* tantalum atom in place of aluminum at the Σ5 [001](310) symmetric tilt grain boundary in L12 Al3Sc, one solute atom per 1.06 nm²: GGA-PBEsol (remark: not checked against measurements) segregation energy from a substitutional site in bulk Al3Sc (negative if bound) (most stable site) -1.43 eV